We ran r²SCAN+rVV10 on PrAs [Fm3̄m, #225] and found that its avg. Bader vol. (Pr) is 21.3 Å3 and its avg. Bader vol. (As) is 34.5 Å3. We ran r²SCAN+rVV10 on C₂₀H₂₂O₄ [C2, #5] and found that its mean Bader effective charge Q_B of C is 0.19 e, its mean Bader effective charge Q_B of H is 0.03 e and its mean Bader effective charge Q_B of O is -1.14 e. When ZnInGa₅ [P4/mmm, #123] is calculated with DFT (r2SCAN), the mean Bader effective charge Q_B of Zn is -0.04 e, the mean Bader effective charge Q_B of In is 0.19 e and the mean Bader effective charge Q_B of Ga is -0.03 e. When C₆H₈Cl₂CuN₄ [P1̄, #2] is calculated with r²SCAN+rVV10, the effective electron mass at 2° to the a direction is 6.7 m0 and the effective mass of electrons (6° from the normal to the a–c plane) is 34 m0. When SrZnO2 [I-42d] is calculated with DFT (r2SCAN), the magnitude of the Zn quadrupole coupling constant is 19.6 MHz, the highest NQR transition frequency for Zn is 5.88 MHz, the V_zz(O) is 3.52 ×10²¹ V/m², the quadrupole asymmetry parameter for oxygen is 0.44, the magnitude of the O quadrupole coupling constant is 2.18 MHz and the highest NQR transition frequency for O is 0.631 MHz. When La₃PuO₆ [R3̄, #148] is calculated with r²SCAN+U, the theoretical E_g is 0.97 eV. When K₂HfTiO₅ [Cmc2₁, #36] is calculated with DFT (r2SCAN), the E(VB) − E(VB−1) is 0.00 eV. When NaCmMo₂O₈ [I4̄, #82] is calculated with DFT (r2SCAN), the ΔE_f is -2.57 eV atom⁻¹. We ran DFT (r2SCAN) on Y3InGe2 [Pnma] and found that its Ge 4s orbital occupancy per atom is 1.3, its occupied Ge 4s band centre relative to E_F is -8.65 eV, its Ge 4p orbital occupancy per atom is 3.1 and its occupied Ge 4p band centre relative to E_F is -2.49 eV. When K3Ta2S11 [C2/c] is calculated with r²SCAN+rVV10 shifted to the HSE06 gap, the theoretical absorption onset relative to the band gap is 0.03 eV, the photon energy hν at the 10 per micron onset of direct absorption is 3.18 eV, the linear absorption coefficient (direct transitions, 589 nm) is 0.00 per μm and the limiting efficiency of a 0.5-micrometre-thick solar cell based on the direct absorption spectrum is 9.8 %. We ran DFT (r2SCAN) on Sc₂Zn₁₆Al [R3m, #160] and found that its interband imaginary permittivity ε″ at 0.5 eV is 70, its interband imaginary permittivity ε″ at 0.75 eV is 64, its interband imaginary permittivity ε″ at 1 eV is 43, its interband imaginary permittivity ε″ at 1.25 eV is 31, its interband imaginary permittivity ε″ at 1.5 eV is 35 and its interband imaginary permittivity ε″ at 2 eV is 30. When ScZrFe₂Si₂C [Cm, #8] is calculated with DFT (r2SCAN), the g(E_F) is 0.41 per eV per atom. When Pd₉Au₂Zn [P4/mmm, #123] is calculated with hybrid DFT (HSE06), the theoretical E_g is 0.00 eV. When CoTh₂I₂ [C2/m, #12] is calculated with r²SCAN+rVV10, the DOS at the Fermi level (SOC included) is 0.48 per eV per atom. When NaIn2AlCl6 [P-3m1] is calculated with hybrid DFT (HSE06), the theoretical minimum direct band gap is 4.54 eV and the theoretical band gap with SOC is 4.51 eV. We ran DFT (r2SCAN) on Dy₇Co₄InGe₁₂ [P4/m, #83] and found that its closest Co–Ge contact distance is 2.31 Å, its closest Dy–Ge contact distance is 2.93 Å and its closest In–Ge contact distance is 2.97 Å.